Compound  Space group  Case  Functional  Remark  Result
ZnGaInO4  R3m  Cd substitutional on Ga, 1 in 4  SevenNet-l3i5 (machine-learned potential)  -  energy of substitution 3.38 eV
PdPtSi  I-4m2  -  PBEsol  doubtful  electronic density of states near the Fermi level (within about 0.2 eV) 0.426 states/eV per atom; ⟨vF⟩ 6.790 10⁵ m/s